DFT results

| Compound | Space group | Case | observed | Theory | Remark | Result |
|---|---|---|---|---|---|---|
| Cu2Si2O5 | I422 | - | - | r2SCAN+U+rVV10 | - | formation enthalpy -2.1 eV per atom |
| W3SeF16 | P1 | - | - | DFT-r2SCAN | - | computed band gap 1.9 eV |
| Cu6SnO8 | Fm-3m | - | - | r2SCAN+U+rVV10 | - | bulk modulus B 152 GPa |
| HgIn2S4 thiospinel | - | (1 0 0) facet | - | r2SCAN+rVV10 | may be polar | specific surface energy 0.7 J/m^2 |
| Ni3Pd2Au | P-1 | - | - | DFT-r2SCAN | the magnetic order is undecided | net magnetization 0.4 μB/atom |
| cubic Sm2O3 | - | - | band gap = 5.0 eV (cubic) | DFT-HSE06 | 4f levels left out | computed band gap 5.3 eV |
| 211 MAX phase Ta2AlC | - | neutral aluminum vacancy, in the aluminum-rich limit | - | DFT-r2SCAN | - | energy of formation 3.0 eV |
| Pd9Si2 | Pnma | - | - | DFT-r2SCAN | - | formation enthalpy -0.5 eV per atom |
| Gd7Cu16FeO32 | P2 | - | - | r2SCAN+U | - | cell volume per atom 11 A^3/atom |
| TaVSiO7 | P213 | (100) surface, on: anion | - | DFT-r2SCAN | - | E_ads(H) on an anion -2.18 eV |
| Mg3(PO4)2 | P21/c | - | - | DFT-r2SCAN | - | electronic dielectric permittivity εel (r2SCAN meta-GGA) 2.56 |
| Mo5O12 | P213 | - | - | DFT-HSE06 | - | net magnetization 0.0 μB/atom |
| GaGe2Si15Te2 | Cmc21 | scheme: MBD-FI, parts: layers | - | HSE06+TS (on r2SCAN+D4's structures) | - | E_exf (HSE06+TS) 19.3 meV Å⁻² |
| TiSi7As8S8 | P1 | - | - | rev-vdW-DF2 | - | net magnetization 0.0 μB/atom |
| MgNiCrO4 | P4122 | - | - | r2SCAN+U | - | η_OER 0.69 V; ΔG_O* − ΔG_OH* 1.08 eV; Gibbs free energy of OH adsorption 1.14 eV; absolute deviation of ΔG_O − ΔG_OH from 1.6 eV 0.52 eV |
| Tl2Mg7Hg7Cd16S32 | P-42m | - | - | HSEsol | - | computed band gap including spin-orbit coupling 0.40 eV; mass density 5.08 g/cm^3; energy above the lowest-energy combination of other phases 41 meV/atom |
| Na2ZrO3 | C2/c | - | - | DFT-r2SCAN | - | shear elastic modulus 59 GPa; tensile modulus 146 GPa |
| Y3O4 | R-3m | (0001) facet | - | r2SCAN+rVV10 | - | specific surface energy 0.8 J/m^2 |
| LiBaAgSnS4 | I-4 | - | - | r2SCAN+rVV10 | - | bulk modulus B 45 GPa |
| Ge4Si4B9As8N9 | P3m1 | - | - | r2SCANh | - | computed smallest direct gap 2.14 eV; computed band gap including spin-orbit coupling 2.05 eV; mass density 3.48 g/cm^3; energy above the lowest-energy combination of other phases 17 meV/atom |
| Ti3B8O6N8 | P-3 | - | - | DFT-r2SCAN | - | net magnetization 0.0 μB/atom |
| GdSn22SbO48 | Cmm2 | - | - | DFT-r2SCAN | - | bulk modulus B 203 GPa |
| CaCoZr2O6 | R-3 | - | - | DFT-r2SCAN | - | computed band gap 1.6 eV |
| RaTiO3 | Pbcm | (110) surface | - | DFT-r2SCAN | - | specific surface energy 0.8 J/m^2 |